HSE06 on r²SCAN geometries gives an In atom (with a share of the trapped electrons; neighbours O at 2.07, 2.21, 2.29 and 2.32 Å; nearest metal Zn at 2.80 Å; 1.55 Å from the defect) at an O vacancy (charge 0; the missing O was bonded to 2 In and 2 Zn; nearest metals In at 1.6 Å, In at 1.9 Å, Zn at 2.4 Å, Zn at 3.1 Å and Ga at 3.6 Å) in InGaZnO4 (amorphous, low density, 5.53 g/cm³) (remark: such values missed their lab check, which had only other elements; a learned potential made the glass) a QCC C_Q for In-115 of -305 MHz and an asymmetry parameter η of the electric field gradient tensor of 0.41.
hybrid DFT (HSE06) predicts that a vacancy of Al next to interstitial H in wurtzite AlN (P63mc) (in its lowest form at each charge) (remark: the spin is unsure; not checked against measurements) has an algebraically smallest eigenvalue of P_ij, the elastic dipole tensor, in the 0 charge state (positive if the crystal expands) of 4.4 eV, a middle principal value of the elastic dipole tensor P_ij at q = 0 (positive = expands the crystal) of 4.5 eV and a largest eigenvalue of the defect force-dipole tensor at charge 0 (positive when the defect expands the lattice) of 6.3 eV.
ωB97M-V/SMD//B3LYP-D4 predicts that the aqueous oxidation of the Ge-Ge bond of GeH2F-GeH3 (a cluster model of germanium) by peracetic acid (3 further explicit waters, etchant at 1 mol/L, multistep oxidation) (remark: this method missed its lab check; probably too high, as this functional overestimates saddles with a long O-O bond) has an electronic energy of the second transition state relative to the separated reactants (Ge-O forms, Ge-Ge breaks, O-O breaks and 2 H transfers) of 75.8 kJ/mol.
HSE06 on r²SCAN+rVV10 geometries predicts that a free-standing (-101) slab of monoclinic (P21/c) HfO2 with 5 cation layers (before adsorption) (remark: not checked against measurements; the k-mesh can miss a band edge) has an ionisation potential averaged over the two faces of 7.58 eV, a mean electron affinity of the two faces of 2.07 eV and a calculated band gap (counting any surface states) of 5.51 eV.
PBEsol (partly with r²SCAN force constants) + T-matrix and Boltzmann transport gives scandium at the zinc position (Sc_Zn) in zincite (OZn) (1×10²⁰ cm⁻³ of defects in the +1 charge state, neglecting phonon-carrier scattering) (remark: the same calculation in r2SCAN missed its lab check on dopants that give free carriers; the defect's scattering is probably a little low; the longest shear waves are probably too slow) a defect contribution to the mean phonon scattering rate at 0.5 THz of 0.036 ns⁻¹ and a defect contribution to the mean phonon scattering rate at 1 THz of 0.36 ns⁻¹.
HSE06 + transition-state theory with a kT/h prefactor gives a near-interface Si dangling bond with three N back-bonds at Si3N4 on both polar faces of GaN (5.1 Å into the amorphous Si3N4 from interface 2, the N face, (000-1), of GaN against Si3N4, total charge 0, reaction: Si-H + HF → Si-F + H2) (remark: one path at one site in one model; not checked against measurements) a log10(k_forward [s⁻¹]), ZPE included, at 125 °C of -7.6, a log10(k_forward [s⁻¹]), ZPE included, at 400 °C of 1.0, a zero-point-corrected log10 of the reverse reaction rate in s⁻¹ at 125 °C of 4.6 and a zero-point-corrected log10 of the reverse reaction rate in s⁻¹ at 400 °C of 8.2.
harmonic transition-state theory on RPBE//rev-vdW-DF2 predicts that the reaction CHNC* → CH* + CN* on Si-terminated IrSi(011) (axes b < a < c) has a log₁₀ of the forward rate constant k_f (s⁻¹) at 200 °C of 1.2, a log₁₀ of the forward rate constant k_f (s⁻¹) at 300 °C of 3.3, a log₁₀ of the forward rate constant k_f (s⁻¹) at 400 °C of 4.7 and a log10 of the backward rate constant in site⁻¹ s⁻¹ at 300 °C and unit coverages of 7.2.
r²SCAN + a Boltzmann size-effect model predicts that intermetallic NbPd2 (#71) ((101) surface orientation, [010] transport direction, no grain boundaries, purely diffuse surface scattering) (remark: not checked against measurements; its bulk resistivity comes from a calculation that missed its lab check) has a square-wire resistivity at 295 K and 5 nm linewidth of 27.7 μΩ cm, a square-wire resistivity at 295 K and 10 nm linewidth of 19.0 μΩ cm and a square-wire resistivity at 295 K and 20 nm linewidth of 14.8 μΩ cm.
ωB97M-V/SMD//B3LYP-D4 predicts that the aqueous cleavage of the Si-O bond of Si(OH)2F-OSiH3 (a cluster model of SiO2) by NH2OH (by its O) (3 further explicit waters, etchant at 1 mol/L, associative path) (remark: this method missed its lab check) has an electronic energy ΔE of the prereaction complex referenced to the free reactants of -46.5 kJ mol⁻¹, an E_el(TS1, Si-O formation) − E_el(separated reactants) of -26.6 kJ mol⁻¹, an electronic energy of formation of the first intermediate (adduct) from the isolated reactants of -57.6 kJ mol⁻¹, a ΔE(TS2, H transfer) relative to separated reactants of 6.5 kJ mol⁻¹, a ΔE_elec of INT2 (adduct) vs. separated reactants of 1.6 kJ mol⁻¹ and an electronic energy of the third transition state (Si–O bond breaking) with respect to the separated reactants of 6.9 kJ mol⁻¹.
r²SCAN-D4//ωB97X-D3(BJ) predicts that the unimolecular decomposition of RhHCl(g) to RhH(g) and Cl(g) (remark: not checked against measurements) has a dissociation energy at 0 K of 3.30 eV.
rev-vdW-DF2 predicts that O atom adsorbed on the Al-terminated Al3Ta(110) surface has a minimum bond length from adsorbed-species oxygen to surface aluminum of 1.79 angstrom and a minimum bond length from adsorbed-species oxygen to surface tantalum of 2.32 angstrom.
DFT (r2SCAN) predicts that an H atom (neighbours Ga at 1.83 Å (which has 4 O), In at 1.88 Å (4 O); nearest O at 2.47 and 2.67 Å) at an O vacancy holding one H (charge -1; as H on metal; the missing O was bonded to 2 In and 1 Ga; nearest metals Ga at 1.8 Å, In at 1.8 Å, In at 2.0 Å, Ga at 3.2 Å and Ga at 3.2 Å) in amorphous 1:3:2 indium-gallium-zinc oxide (remark: such values missed their lab check, which had only other elements; a learned potential made the glass; it may ionize in a larger cell; metals trap two of the electrons, and in HSE06 such forms are almost never as stable as charge +1) has a nuclear quadrupole coupling constant C_Q of ²H of 0.036 MHz and an asymmetry parameter η of the electric field gradient tensor of 0.87.
r²SCAN+rVV10 gives one Cl2 molecule in a-SiCN:H with 21 at.% H (modeled as Si46N32C26H28) (site of lowest insertion energy in one supercell, nearest atom of the unperturbed glass 1.98 Å from its center, tightest contact Cl–H 2.28 Å) (remark: not checked against measurements; the glass is a bond-switching model; for the intact gas, which may also react with the glass) a solution energy E_sol (gas-phase reference, negative = bound) of -0.51 eV and a zero-point energy correction to the solution energy of 0.03 eV.
r²SCAN+rVV10 predicts that a surface N atom (bonded to 5 Ti, and to Hf of the adsorbate; 0.2 Å above the adsorbate-free surface's top heavy atom) beside intact adsorbed HfI4 on pristine TiN (100) facet (0.86 nm⁻² coverage) has a min. N-Ti bond distance of 2.13 angstrom, a d_max(N–Ti) of 2.23 angstrom and a N(surface)-Hf(adsorbate) bond distance of 2.05 angstrom.
LDA on r²SCAN+rVV10 geometries predicts that a shorted capacitor of wurtzite Al0.75Sc0.25N (0001) between Zr-ended ZrN(111) electrodes (8 cation planes thick, ordered alloy with zigzag chains of the rarer cation, rock-salt ZrN strained to fit the film, abrupt single-domain model) (remark: not checked against measurements; a band edge is near the Fermi level in r2SCAN+rVV10, so carriers may spill into the film) has an out-of-plane E-field in the film (negative if depolarizing) of 5.9 MV/cm.
PBE0-D3(BJ)//ωB97X-D3(BJ) predicts that the gas-phase dissociative ionization e⁻ + AlCl2(dmp) → AlCl(dmp) + Cl⁺ + 2 e⁻ (dmp: 3-dimethylaminopropyl) (remark: not checked against measurements) has a thermochemical onset at 0 K of 18.27 eV.